Compound & Symmetry & Case & Method & Remark & Magnetic moment [μB/atom] \\
\hline
Gd3AlC & Pm-3m & -0.5% biaxial strain in the (001) plane & r²SCAN & - & 4.25 \\
tungsten molybdenum vanadium selenide WMo2VSe8 & P-6m2 & +0.5% (0001) biaxial strain & rVV10 & - & 0.07 \\
H4MnO2Br2 & C2/m & ε = +3% along [010], all other strain components zero & r²SCAN & not the ground state & 0.56 \\
manganese nickel fluoride MnNiF4 & P-4m2 & - & PBE+U & - & 0.00 \\